bare NiAl(110) surface, ordered monolayer of the thiol C6HF5S (R-SH → RS* + ½ H2, R = pentafluorophenyl), 4.33 molecules per nm², 2 per cell / BEEF-vdW on rev-vdW-DF2 geometries (remark: this kind of calculation missed its lab check; such changes were mostly too negative) / change in work function after coating (Δφ) 0.24 eV
O diffusion along the coincidence interface of Ru(0001) with O-terminated α-quartz SiO2(0001), matched at 13:4 surface cells, rotated by 13.9°, SiO2 strained by -0.9% and -0.9% / PBEsol (remark: the same calculation in r2SCAN missed its lab check; an idealized interface) / energy of O in the substitutional position above its ground-state configuration there 1.29 eV
amorphous Ga-Zn oxide (Ga:Zn = 2:1), Ga atom (bonded to 4 O; 2.67 Å from the defect) at interstitial H (charge +1; as a hydroxyl; nearest metals Zn at 2.4 Å, Ga at 2.4 Å, Ga at 2.5 Å, Zn at 2.6 Å and Ga at 2.7 Å) / LAK on r2SCAN geometries (remark: such values missed their lab check; a learned potential made the glass; the sign means little, as η is near 1) / C_Q (e²qQ/h) of ⁷¹Ga -10.8 MHz
alpha-aluminium oxide in R-3c, technetium substituting for aluminum, charge +1, spin 3/2, about C3 symmetry, nucleus: Al with 6 O at 1.84 to 1.99 Å, 3.56 Å from the atom with the most spin, mean of 3 alike / PBEsol on HSE06 geometries (remark: the isotropic part lacks core polarization) / isotropic hyperfine parameter a for ²⁷Al 4.72 MHz / b(²⁷Al) = (A∥ − A_iso)/2 0.77 MHz
gaseous YCl2(NEt2), name: dichloro(diethylamido)yttrium / CCSD(T)//ωB97X-D3(BJ) (remark: not checked against measurements) / vertical ionization potential 8.21 eV / adiabatic ionisation potential (AIP) 7.70 eV / vertical EA 0.16 eV / adiabatic electron affinity (rearranged anion) 1.06 eV / anion vertical detachment energy (after anion rearrangement) 1.26 eV
monoclinic hafnium dioxide, tungsten substituting for hafnium paired with yttrium substituting for hafnium, charge -1, spin 1, about C1 symmetry, nucleus: Hf with 7 O at 2.05 to 2.25 Å, 3.41 Å from the atom with the most spin / HSE06 (remark: hardly checked against measurements for such a metal; the isotropic part lacks core polarization) / ¹⁷⁷Hf A-tensor eigenvalue of smallest magnitude 7.16 MHz / hafnium-177 hyperfine interaction tensor eigenvalue with the middle absolute value 7.64 MHz / ¹⁷⁷Hf HFC principal value Aii (greatest in magnitude) 8.08 MHz
substitutional Zn at the B site with an adjacent H adatom in a freestanding h-BN monolayer / HSE06 (remark: depends on the cell's size; not checked against measurements) / formation energy when neutral (from hcp Zn, H2 gas and α-B) 5.07 eV
Al(CH3)Cl2* dissociation into AlCl2* and CH3* on Rh(100) / RPBE//rev-vdW-DF2 (remark: this method puts whole depositions too far uphill) / ΔE_rxn (species adsorbed separately) -0.19 eV
amorphous In-Zn-O with In:Zn = 2:1, O atom (bonded to 3 In; 3.69 Å from the defect) at interstitial H (charge -1; as a hydroxyl; nearest metals In at 2.6 Å, In at 2.8 Å, In at 2.8 Å, In at 2.8 Å and In at 3.2 Å) / r2SCAN (remark: not checked against measurements; a learned potential made the glass; it may ionize in a larger cell; metals trap two of the electrons, and in HSE06 such forms are almost never as stable as charge +1; includes a lasting rearrangement of the glass; without the cell's charged background, about 0.2 eV higher per unit of positive charge; with the core hole its sign may differ) / initial-state O 1s core-level binding energy shift relative to the O average in the defect-free film -0.99 eV / initial-state O 1s core-level binding energy shift relative to the same atom in the defect-free structure -0.78 eV
anatase-type TiO2 with a clean exposed (101) plane, ordered monolayer of the thiol C6H5F9S (R-SH → RS* + H*, R = 1H,1H,2H,2H-perfluorohexyl, H* on a surface anion), 3.45 molecules per nm², 2 per cell / rev-vdW-DF2 (remark: protons moved, so the layer isn't quite the equation's product) / number of gauche defects in the chains 0 per cell / number of adsorbate–surface bonds averaged over the molecules 1 per molecule / mean molecule–substrate sulfur–titanium bond distance 2.79 angstrom
amorphous In-Ga oxide (In:Ga = 1:2), O atom (bonded to 3 Ga at 1.82 to 2.02 Å), defect-free, quenched sample 3 / LAK on r2SCAN geometries (remark: such values missed their lab check; a learned potential made the glass) / electric quadrupole coupling constant C_Q of the O-17 nucleus 4.60 MHz
alpha-quartz SiO2 in P3221, Zr on Si's site next to interstitial Na, charge 0, spin 1/2, about C1 symmetry, nucleus: O with 2 Si at 1.62 Å, 3.03 Å from the atom with the most spin / DD-PBE0 on HSE06 geometries (remark: this charge is never the stable one) / isotropic ¹⁷O HFCC -14.7 MHz / uniaxial hyperfine constant b of the oxygen-17 nucleus (A∥ = a + 2b) -0.78 MHz / ¹⁷O quadrupole coupling constant -5.26 MHz / local spin population from Voronoi analysis 0.027 electrons
2H-aluminium nitride, platinum substituting for aluminum, charge -2, spin 1/2, about C1 symmetry, nucleus: N with 4 Al at 1.88 to 1.91 Å, 3.21 Å from the atom with the most spin / DD-PBE0 on HSE06 geometries (remark: the sign means little, as η is near 1) / ¹⁴N NQCC 0.15 MHz
SnO2 (tetragonal, P42/mnm) with 1.04% S occupancy of the O site (5.7×10²⁰ cm⁻³), periodic array of neutral dopants, at the undoped r2SCAN lattice, site symmetry m, no spin-orbit coupling / TASK on r2SCAN geometries (remark: not checked against measurements; another form is close in energy, and other methods may prefer it) / host-core-aligned shift of the valence band maximum (VBM) with doping -0.049 eV / Bloch spectral weight of the VB edge 86 % / S character of the VBM 2.5 % / ΔE_CBM (doped minus undoped, host cores aligned) 0.049 eV / unfolded spectral weight of the conduction band minimum 99 % / S character at the bottom of the conduction band 0.7 %
ZB gallium(III) arsenide, sulfur substituting for arsenic paired with a gallium vacancy defect, net spin 1 μB at charge -1 and 0 μB at charge -2 / HISS (remark: such values missed their lab check) / FWHM at 0 K of the luminescence from electron capture by a centre of charge -1 0.18 eV
α-gallia in R-3c, magnesium substituting for gallium, charge +1, no free-carrier scattering, 1e20 defects/cm³ / PBEsol (partly with r2SCAN force constants) + T-matrix and Boltzmann transport (remark: the same calculation in r2SCAN missed its lab check on dopants that give free carriers; the defect's scattering is probably a little low) / κL (⊥ c, 300 K) 12.9 W m-1 K-1 / c-axis lattice thermal conductivity κL at 300 K 13.5 W m-1 K-1